compound, space group, method, remark, top zone-centre optical mode [1/cm]
trigonal HfZr3STe7, P3m1, rVV10, without LO-TO splitting, 258
full-Heusler MnCo2Ge, -, PBEsol, without LO-TO splitting, 277
rhombohedral AsCrF6, R-3, HSE06, without LO-TO splitting, 611
AlGa3P4, P3m1, r2SCAN, without LO-TO splitting, 451